{"formula": "tin atom replacing ruthenium at the Σ3 [1-10](112) symmetric tilt grain boundary in RuAl of CsCl type", "case": "one solute atom per 0.87 nm²", "xc": "RPBE", "remark": "not checked against measurements", "segregation energy from a substitutional site in bulk RuAl (negative if bound) (most stable site) [eV]": -0.52}